{"formula": "dissociation of adsorbed PH into adsorbed H and P on Ru(0001)", "xc": "harmonic transition-state theory on r²SCAN+rVV10//rev-vdW-DF2", "remark": "the same calculation in rev-vdW-DF2 missed its lab check on barriers", "log10(k_1/s⁻¹), forward step, T = 200 °C": 11.9, "log10(k_1/s⁻¹), forward step, T = 300 °C": 12.1, "log10(k_1/s⁻¹), forward step, T = 400 °C": 12.3, "log10 of the reverse rate constant in s⁻¹ at 300 °C, per site at unit coverages": 6.4}
{"formula": "[HfF(OH)5]2- + HF = [HfF2(OH)4]2- + H2O (aqueous)", "xc": "LC-ωPBE-D3(BJ)/SMD//B3LYP-D4 with no outer waters", "remark": "not checked against measurements, and ωB97M-V/SMD's mean absolute error on binding constants is 8.1 log units", "log K_eq at 25 °C": 13.9}
{"formula": "SiO2 on the polar faces of 4H-SiC (model 4)", "case": "C dangling bond (backed by three Si) (charge 0; spin moment 1 μB; 1.0 Å into the 4H-SiC from the interface at the C face (000-1) of 4H-SiC; nearest its centre are C at 0.0 Å, Si at 1.8 Å and Si at 1.8 Å) in a stack", "xc": "PBEsol on HSE06 geometries", "remark": "atoms' shifts narrowly missed their lab check; one small model of the interface", "initial-state O 1s binding energy shift due to the defect, for a single atom 3.0 Å from the defect centre [eV]": -0.02, "change in C 1s binding energy on introducing the defect (initial-state model, 4-atom average at 3.1 Å from the defect centre) [eV]": 0.00, "initial-state C 1s binding energy shift due to the defect, for a single atom 3.2 Å from the defect centre [eV]": 0.03, "initial-state Si 2p binding energy shift due to the defect, for a single atom 3.3 Å from the defect centre [eV]": -0.05}
{"formula": "diamond cubic Si", "sg": "Fd-3m", "case": "Al on Si's site next to a vacancy of Si, net spin 1 μB at charge 0 and 2 μB at charge -1", "xc": "HSE06", "remark": "the spin is unsure", "ε(0/−1) − E_v [eV]": 0.40, "E_c − ε(0/−1) [eV]": 0.74}